Simulation summary

cubic Si1 V1 (F-43m) by r²SCAN (remark: doubtful: it includes the strain energy of another functional's geometry) => energy relative to the Cmmm structure 1286 meV/atom